Calculated properties

* a Si dangling bond (backed by three C) near the interface of SiO2 on 4H-SiC(1-100), 0.2 Å into the 4H-SiC from interface 1, total charge 0, reaction: Si• + H2 → Si-H + H: r2SCAN+rVV10 (remark: one path at one site in one model; a doubtful saddle; no saddle lies above both ends; the same calculation in HSE06 missed its lab check) activation energy of the forward reaction 0.89 eV
* a-SiO2/a-InGaZnO4 interface with a nearby oxygen vacancy, 0.1 Å into the amorphous SiO2 from interface 2, total charge 0, reaction: the O vacancy + H2 → 2 H on its cations: DFT-HSE06 (remark: one path at one site in one model; not checked against measurements) activation energy of the forward reaction 1.36 eV, reverse reaction barrier 2.23 eV, reaction energy, ΔE -0.87 eV
* O vacancy in the near-interface region of SiO2 on strained Si0.75Ge0.25(001) (matched to Si), 0.9 Å into the Si0.75Ge0.25 from interface 1, total charge 0, reaction: Si-Si + H2O → Si-OH + H-Si: RPBE (remark: one path at one site in one model; not checked against measurements) activation energy of the forward reaction 1.08 eV, reverse reaction barrier 1.42 eV, reaction energy, ΔE -0.35 eV
* silicon dangling bond back-bonded to three silicon atoms near the interface of HfSiO4 with Si(001), 0.5 Å into the Si from interface 2, the lower (001) face of Si against HfSiO4, total charge 0, reaction: Si• + H2 → Si-H + H: r2SCAN+rVV10 (remark: one path at one site in one model; the released atom ends up bonded, not free; an end point may not be fully relaxed; more than one step, with one saddle converged; the same calculation in HSE06 missed its lab check) activation energy of the forward reaction 1.02 eV
* a Si dangling bond (backed by two Ge and one Si) near the interface of HfO2/SiO2 on Si0.75Ge0.25(001) strained to Si, 0.6 Å into the Si0.75Ge0.25 from interface 4, the lower (001) face of Si0.75Ge0.25 against SiO2, total charge 0, reaction: Si• + NH3 → Si-NH2 + H: r2SCAN+rVV10 (remark: one path at one site in one model; the bonds that change differ from those named; the released atom ends up bonded, not free; not checked against measurements) activation energy of the forward reaction 1.24 eV, reverse reaction barrier 0.43 eV, reaction energy, ΔE 0.81 eV
* three-coordinated Si dangling-bond site (all three neighbours O) near the interface of SiO2 on a Si(001) substrate, interface model 2, 2.6 Å into the amorphous SiO2 from interface 1, total charge 0, reaction: Si• + NH3 → Si-NH2 + H: LC-ωPBE (remark: one path at one site in one model; the released atom ends up bonded, not free; an end point may not be fully relaxed; a higher saddle may be missing; more than one step, with one saddle converged; not checked against measurements) activation energy of the forward reaction 0.45 eV